First-principles data

Formula, Space group, Case, measured, Theory, Remark, Result
bcc tantalum, -, -, a = 3.31 Å (bcc), DFT (PBE), -, lattice constant a 3.316 Å
Ca2TiSnO6, No. 146, -, -, rigid-ion Morse (force field), -, shear modulus (Hill average) 68.22 GPa; Young's modulus (Hill average) 176.6 GPa; highest zone-centre vibration of the computed cell 761.6 cm⁻¹; energy of mixing from CaTiO3 and CaSnO3 in the R-3 structure 2.327 meV/atom; Poisson's ratio (Hill average) 0.294; longitudinal speed of sound in a polycrystal 7.271 km/s
Be3Ni, No. 139, "(100) surface, 9.4 Å slab", -, r2SCAN meta-GGA, doubtful: it includes the strain energy of another functional's geometry, surface energy 2.47 J/m²
L21 Ru2FeSn, -, "(110) surface, 8.7 Å slab", -, DFT (PBEsol), -, work function 4.67 eV